Calculations on a Si atom (bonded to 1 O at 1.64 Å and 3 C at 1.88 to 1.90 Å; 4.1 Å from the defect's centre; 0.7 Å into the 4H-SiC from the interface at the Si face (0001) of 4H-SiC) at interstitial H (charge +1; 4.5 Å into the 4H-SiC from the interface at the Si face (0001) of 4H-SiC) in a stack of SiO2 on polar 4H-SiC surfaces with PBEsol ΔSCF on HSE06 geometries (remark: atoms' shifts narrowly missed their lab check; one small model of the interface; the frozen core made Si's shifts 12% too large in test molecules) yield a shift in the silicon 2p core-electron binding energy from its mean inside the pristine 4H-SiC of 0.81 eV, an initial-state contribution to the Si 2p core-level shift relative to the mean line position inside defect-free 4H-SiC of 0.51 eV and a screening contribution to the Si 2p binding-energy shift, referenced to the average peak position inside the 4H-SiC without the defect of 0.30 eV.

Calculations on a Si atom (bonded to 4 N at 1.69 to 1.74 Å; 5.0 Å into the amorphous Si3N4 from the interface at the N face (000-1) of Al0.25Ga0.75N) in a stack of polar-oriented Al0.25Ga0.75N with Si3N4 overlayers with r2SCAN ΔSCF on HSE06 geometries (remark: atoms' shifts narrowly missed their lab check; one small model of the interface; the frozen core made Si's shifts 12% too large in test molecules) yield a Si 2p core-level shift with respect to the mean binding energy in the a-Si3N4 interior of -0.45 eV.

Calculations on a Si atom (bonded to 2 O at 1.60 to 1.61 Å and 2 N at 1.73 to 1.86 Å; 2.2 Å from the defect's centre; 2.0 Å into the amorphous Si4O5N2 from the interface) at interstitial H (charge +1; at the interface) in a stack of Si4O5N2/Si(001) with HSE06 ΔSCF (remark: atoms' shifts narrowly missed their lab check; one small model of the interface; the frozen core made Si's shifts 12% too large in test molecules; includes this model's interface dipole) yield a Si 2p core-level binding-energy shift ΔEB from the average peak position inside the pristine silicon of 4.42 eV.

With r2SCAN ΔSCF on HSE06 geometries, we obtain for a Si atom (bonded to 1 H at 1.63 Å, 1 O at 1.64 Å and 2 Si at 2.35 Å; bonded to the added H; 2.8 Å into the Si from the interface) at a regular Si-Si bond with added H (charge +1; 1.9 Å into the Si from the interface) in a stack of SiO2/Si(001) (model 2) (remark: atoms' shifts narrowly missed their lab check; one small model of the interface; the frozen core made Si's shifts 12% too large in test molecules) a ΔBE (Si 2p, same atom, with defect minus without) of 1.12 eV.